{"formula": "LiCoPO₄ (lithium cobalt(II) phosphate)", "sg": "I-4", "case": "(100) slab, 7.1 Å film", "xc": "WC", "total magnetic moment per atom [μ_B/atom]": 0.43}
{"formula": "VMo₂S₄Se₂", "sg": "Cm", "case": "2D sheet, 2 layers", "xc": "r2SCAN", "total magnetic moment per atom [μ_B/atom]": 0.08}
{"formula": "(110) NiFe₂Ru surface", "sg": "P4/mmm", "case": "8.4 Å film", "xc": "LDA (VWN)", "total magnetic moment per atom [μ_B/atom]": 1.52}
{"formula": "(100) Au₅Mn₂ surface", "sg": "C2/m", "case": "9.0 Å film", "xc": "LDA", "total magnetic moment per atom [μ_B/atom]": 1.23}
{"formula": "In₄AgNi₃Co₃Pd", "sg": "Pm", "xc": "r2SCAN", "total magnetic moment per atom [μ_B/atom]": 0.49}
{"formula": "(001) CuCo₂ surface", "sg": "C2/m", "case": "11.3 Å film", "xc": "PBEsol", "total magnetic moment per atom [μ_B/atom]": 1.13}
{"formula": "Cu2ReBr6", "sg": "R-3", "case": "sheet, 1 layer", "xc": "rev-vdW-DF2", "total magnetic moment per atom [μ_B/atom]": 0.33}
{"formula": "MnP (manganese monophosphide)", "case": "(100)-oriented film, about 8 Å thick, with As for the outermost P", "xc": "r2SCAN", "total magnetic moment per atom [μ_B/atom]": 1.20}
{"formula": "(110) Heusler-type trimanganese silicide surface", "case": "6.0 Å film", "xc": "revPBE", "remark": "doubtful", "total magnetic moment per atom [μ_B/atom]": 1.15}
{"formula": "α-Fe2O3", "sg": "R-3c", "case": "(0001) surface, 8.8 Å film", "xc": "LDA", "remark": "doubtful: the cells may be in different spin or electronic states, so their differences needn't come from the stated change", "total magnetic moment per atom [μ_B/atom]": 1.08}
{"formula": "FeSb2", "sg": "Pnnm", "case": "(010) surface, 16.3 Å film", "xc": "PBE", "total magnetic moment per atom [μ_B/atom]": 0.40}
{"formula": "(010) CoFeB₂ surface", "sg": "Pmc2₁", "case": "3.9 Å film", "xc": "PBEsol", "total magnetic moment per atom [μ_B/atom]": 0.77}
{"formula": "L10 NiPt", "sg": "P4/mmm", "xc": "PBE", "total magnetic moment per atom [μ_B/atom]": 0.54, "measured": "NiPt (disordered, Fm-3m): saturation moment per atom = 0.25 μB (disordered, vibrating sample magnetometer)"}
{"formula": "(001) orthorhombic chromium monoboride surface", "case": "14.5 Å film", "xc": "r2SCAN", "remark": "doubtful", "total magnetic moment per atom [μ_B/atom]": 0.15}
{"formula": "FeSi₂ (iron disilicide)", "sg": "Fm-3m", "case": "(111) slab, 12.4 Å film", "xc": "PBE", "remark": "doubtful", "total magnetic moment per atom [μ_B/atom]": 0.00}
{"formula": "(110) Ni₂Fe₃ surface", "sg": "C2/m", "case": "7.5 Å film", "xc": "PBEsol", "total magnetic moment per atom [μ_B/atom]": 1.89}
{"formula": "FeCo", "case": "(010)-oriented film, about 8 Å thick ({110} on the underlying cubic axes), with Al for the outermost Fe", "xc": "PBEsol", "total magnetic moment per atom [μ_B/atom]": 1.25}
{"formula": "Pr2O3", "sg": "P-3m1", "case": "(0001) surface, 5.9 Å film", "xc": "HSE06", "total magnetic moment per atom [μ_B/atom]": 0.80}
{"formula": "(010) RuTiO₄ surface", "sg": "Cmmm", "case": "6.7 Å film", "xc": "r2SCAN", "total magnetic moment per atom [μ_B/atom]": 0.33}
{"formula": "(110) rock-salt europous oxide surface", "case": "3.5 Å film", "xc": "r2SCAN", "total magnetic moment per atom [μ_B/atom]": 3.50}
{"formula": "Na2NiGaF7", "sg": "Imma", "xc": "PBEsol", "remark": "not the ground state", "total magnetic moment per atom [μ_B/atom]": 0.18}
{"formula": "Fe₃InO₄Cl₄", "case": "2D sheet", "xc": "LDA", "remark": "not the ground state", "total magnetic moment per atom [μ_B/atom]": 1.09}
{"formula": "(110) Cu₂Co surface", "sg": "Fm-3m", "case": "5.9 Å film", "xc": "PBEsol", "total magnetic moment per atom [μ_B/atom]": 0.66}
{"formula": "(11-20) Cu₂AgCo surface", "sg": "P-6m2", "case": "7.8 Å film", "xc": "PBEsol", "total magnetic moment per atom [μ_B/atom]": 0.43}
{"formula": "TiMnP₂", "sg": "P-3m1", "xc": "revTPSS", "total magnetic moment per atom [μ_B/atom]": 0.68}
{"formula": "(100) BiGaFeMn surface", "sg": "Pmn2₁", "case": "8.2 Å film", "xc": "PBEsol", "total magnetic moment per atom [μ_B/atom]": 1.30}
{"formula": "MnNiAs", "sg": "F-43m", "case": "(110) surface, 10.0 Å film", "xc": "PBEsol", "total magnetic moment per atom [μ_B/atom]": 1.33}
{"formula": "Pt₂Ni₄FeMn", "sg": "I4/mmm", "xc": "PBEsol", "total magnetic moment per atom [μ_B/atom]": 1.21}
{"formula": "(010) Al₅Cu₄Fe surface", "sg": "C2/m", "case": "4.0 Å film", "xc": "PBEsol", "total magnetic moment per atom [μ_B/atom]": 0.15}
{"formula": "Ni₃Fe₂Mn", "sg": "P2/m", "xc": "PBEsol", "total magnetic moment per atom [μ_B/atom]": 1.46}
{"formula": "(010) CoFe₃ surface", "sg": "Cmmm", "case": "6.0 Å film", "xc": "PBEsol", "total magnetic moment per atom [μ_B/atom]": 2.43}
{"formula": "CoSi₂ (cobalt disilicide)", "case": "(110)-oriented film, about 9 Å thick, with Mo for the outermost Si", "xc": "optB88-vdW", "total magnetic moment per atom [μ_B/atom]": 0.03}